Computed values

r2SCAN predicts that lutetium pyrosilicate (space group C2/m, No. 12) has an optical dielectric constant calculated with r2SCAN of 3.09.
r2SCAN+U predicts that V2SiO4 (space group Pnma, No. 62) has an E_form of -2.58 eV per atom.
HSE06 gives Ag2PbGeSe4 (space group I222, No. 23) a computed min. direct gap of 1.03 eV.
r2SCAN+rVV10 gives gadolinium orthoarsenate (space group Cmcm, No. 63) a G of 46 GPa and an E of 122 GPa.
r2SCAN+rVV10 gives Nb2NS (space group P63/mmc, No. 194) a density of 7.05 g/cm³, an energy of cohesion of 6.44 eV per atom and a density of states at the Fermi level of 0.60 per eV per atom.
HSE06 gives KLiSc2Te4 (space group R-3m) a computed band gap E_g of 1.38 eV.
r2SCAN predicts that Ti5GaSb2 (space group I4/mcm) has an E_form of -0.62 eV per atom.
r2SCAN+U predicts that KLi2CrF6 (space group P-31m, No. 162) has an E_form of -3.12 eV per atom.
r2SCAN+rVV10 predicts that YTi6Cl16 (space group Pnnm, No. 58) has a computed band gap E_g of 0.00 eV.
r2SCAN+U predicts that Pb2ZrVO6 (space group I4mm, No. 107) (gap: HSE06, wavelength: 589, thickness: 500) has a computed Kane energy at the minimum direct band gap of 0.00 eV.
r2SCAN gives Fe8As (space group R-3, No. 148) a volume of 12.0 A^3/atom.
r2SCAN gives Tb3Pd3Sb4 (space group I-43d, No. 220) (remark: 4f moments left out) a net magnetization of 0.00 Bohr magnetons per atom.
r2SCAN gives Li2ZnN2 (space group P42/nmc, No. 137) a density of 3.42 g/cm³, a decomposition energy (negative if stable) of 516 meV atom⁻¹, an energy of cohesion of 2.71 eV per atom and a density of states at the Fermi level of 0.19 per eV per atom.
r2SCAN predicts that Cs2RbIrO6 (space group Fm-3m, No. 225) has a volume of 19.3 A^3/atom.
r2SCAN predicts that Sr2CaBe3Ge3 (space group P-6m2, No. 187) has a density of 4.01 g/cm³, a decomposition energy (negative if stable) of 39 meV atom⁻¹, an energy of cohesion of 3.65 eV per atom and a density of states at the Fermi level of 0.30 per eV per atom.
r2SCAN+U predicts that Co3Fe6Ge3O16 (space group Cm, No. 8) has a volume of 10.7 A^3/atom.